First-principles data

| Compound | Case | Method | Remark | Arrhenius activation energy of the reaction from the adsorbed state (400 °C) [eV] | Log10 of the rate constant of the reaction from the adsorbed state in s⁻¹ (400 °C) | Log10 of the reverse rate constant in s⁻¹ (400 °C) | Log10 of the reaction probability per collision (400 °C) |
|---|---|---|---|---|---|---|---|
| amorphous SiO2 with 4.1 OH per nm² | reaction O-H* + MoCl5 → O-MoCl4* + HCl at a full inhibitor layer of benzotriazole (bound by benzotriazole + OH* → C6H4N3* + H2O; 2.1 per nm²), 1.45 nm² cell, gas at 10 Pa | transition-state theory on rev-vdW-DF2//r2SCAN+rVV10 | not checked against measurements; one patch of a glass that a learned potential made; the slab has a lower form; with estimated vibrations | 0.91 | 6.4 | 10.2 | -5.5 |